When LaNaTe2 [R-3m] is calculated with PBEsol, the elastic constant C13 is 19.01 GPa, the elastic constant C33 is 36.15 GPa, the elastic constant C44 is 16.03 GPa, the Poisson's ratio (Hill average) is 0.265, the longitudinal speed of sound in a polycrystal is 3.125 km/s and the transverse speed of sound in a polycrystal is 1.767 km/s. We ran PBEsol on Pb2Mg2SeTe3 [P-4m2] and found that its calculated smallest direct gap is 1.241 eV. When Sc3Y2Al2N7 [R-3m] is calculated with HSE06, the calculated band gap is 1.20 eV. We ran r2SCAN0 on magnesium gallium oxide [Cmcm] (lattice parameters set to MgAl2O4 values) and found that its calculated band gap is 7.34 eV. We ran PBEsol on Ag2Cu2MgSr [P-3m1] (lattice parameters set to SrMgCu2Zn2 values) (remark: without LO-TO splitting) and found that its top optical phonon is 242 cm-1. We ran Stillinger-Weber (force field) on ZnHgCd2Se3S [Pmm2] ((001)-plane biaxial strain: +2.4%, cell clamped out of plane) and found that its lowest optical phonon at the zone centre (negative if imaginary) is 62.91 cm⁻¹. When AgAuMgSr [R3m] is calculated with MS-PBEl, the density of states within about 0.2 eV of the Fermi level is 0.454 states/eV per atom and the mean Fermi velocity is 7.426 10⁵ m/s. We ran r2SCAN on Ca2AgCuAs2 [P-6m2] and found that its energy of formation is -0.88 eV/atom. We ran MACE-MPA-0 (machine-learned potential) on Zr2HfBa3O9 [P-3m1] and found that its lowest optical phonon at the zone centre (negative if imaginary) is 82.44 cm⁻¹. We ran PBEsol on Cu5MoNbTi [P4/mmm] and found that its elastic constant C33 is 223.6 GPa, its elastic constant C44 is 106.0 GPa, its Poisson's ratio (Hill average) is 0.344, its longitudinal speed of sound in a polycrystal is 5.499 km/s, its transverse speed of sound in a polycrystal is 2.680 km/s and its elastic Debye temperature is 379.5 K. We ran LDA on ZnPd2Hf [P63/mmc] and found that its density of states within about 0.2 eV of the Fermi level is 0.504 states/eV per atom. When Ga6N5P [P31m] is calculated with r2SCAN0, the calculated band gap is 3.45 eV. When vanadium(IV) sulfide [R-3m] (+1.6% (0001) biaxial strain) is calculated with HSE06+D3(BJ), the net moment is 0.33 μB/atom. When Ag3Cu2 [Immm] is calculated with PBEsol, the energy of formation is 0.09 eV/atom. We ran PBEsol+SOC on YZn2Ge2 [P-3m1] and found that its calculated band gap is 0.00 eV. When KBrF6 [R-3] is calculated with r2SCAN, the volume is 14.7 Å³/atom. We ran r2SCAN on PtRh3 [Pmm2] and found that its volume is 14.2 Å³/atom. When NiYSe [Amm2] is calculated with HSE06, the bulk modulus is 113 GPa. We ran PET-OMat-S (machine-learned potential) on NaGeAs [P63mc] and found that its bulk modulus is 33 GPa. When rocksalt lead monoselenide [Fm-3m] ((110)-plane biaxial strain: +1%, cell clamped out of plane) is calculated with vdW-DF-cx, the calculated smallest direct gap is 0.509 eV. As measured, unstrained PbSe (rocksalt, Fm-3m) has a smallest direct gap of 0.29 eV (300 K). When AgIrTi4 [P4/mmm] (at 8 gigapascals) is calculated with PBEsol, the volume is 15.1 Å³/atom. When Al3InP2As2 [Cm] is calculated with PBEsol, the mean distance from the Al site to its 4 nearest neighbours is 2.423 Å. When Mg4S2SeTe [Amm2] is calculated with PET-OMat-S+D3(BJ) (machine-learned potential), the lowest optical phonon at the zone centre (negative if imaginary) is 34.96 cm⁻¹. When RuIrGe4 [P4/mmm] is calculated with r2SCAN (remark: without LO-TO splitting), the top optical phonon is 188 cm-1.